DFT results

formula, symmetry, system, theory, result
Mg4Nb2O9, P-3c1, (10-12) surface, r2SCAN meta-GGA, surface energy γ 1.24 J m⁻²
rhombohedral SrCu9Al4, R-3m, -, r2SCAN meta-GGA, volume 14.7 Å3/atom
orthorhombic BaGe2O5 (barium digermanate), Cmce, -, r2SCAN meta-GGA, volume 12.3 Å3/atom
LiHgZn2BS5, P1, -, HSE06 hybrid DFT, calculated energy band gap 3.25 eV
(0 0 1) tetragonal SrZrVGeO surface, P4/nmm, -, r2SCAN meta-GGA, surface energy γ 0.41 J m⁻²
hexagonal CoBe4Si, P-6m2, -, r2SCAN meta-GGA, shear modulus of elasticity 124 GPa; Young's modulus (Y) 295 GPa
cubic SrRuSi, P2_13, -, r2SCAN meta-GGA, E_form -0.38 eV atom⁻¹
trigonal NaLi6MgV8B18F2, P3m1, -, r2SCAN meta-GGA, density 3.42 g/cm³; energy relative to competing phases 30 meV per atom; atomisation energy per atom 5.40 eV atom⁻¹; density of states at the Fermi energy 0.31 per eV per atom
(1 1 1) orthorhombic CaPrGe3 surface, Cmcm, -, r2SCAN meta-GGA, surface energy γ 0.61 J m⁻²
(0 1 0) monoclinic PbAsO2I surface, Cc, against: water, "band alignment (HSE06, as a correction to r2SCAN+rVV10)", HSE06 driving force for photocatalytic H₂ evolution at pH 7 0.20 eV; band-edge overpotential for oxygen evolution χ(O₂) at pH 7 (HSE06) 1.30 eV; HSE06 limiting driving force for water splitting at pH 7 on the most stable surface 0.20 eV
tetragonal RaZn2As2, I4/mmm, -, r2SCAN+rVV10, shear modulus of elasticity 32 GPa; Young's modulus (Y) 81 GPa
rhombohedral Ba8O7(O2), R-3m, -, r2SCAN meta-GGA, net spin moment 0.00 Bohr magnetons per atom